According to r2SCAN meta-GGA, orthorhombic Mg6Pt5Ga in Immm has an ε2^inter(3 eV) of 9.2 and an ε2^inter(5 eV) of 6.0. According to r2SCAN meta-GGA, tetragonal Y2RuIr3Ga4 in P-4m2 has a number of electrons in occupied 4s states per Ga atom of 1.1, a Ga 4s-band center vs. EF (occupied states) of -7.15 eV, a number of electrons in occupied 4p states per Ga atom of 2.1 and a Ga 4p-band center vs. EF (occupied states) of -3.46 eV.